LaRhGe in I41md | DFT-r2SCAN | volume per atom 22.6 Å³/atom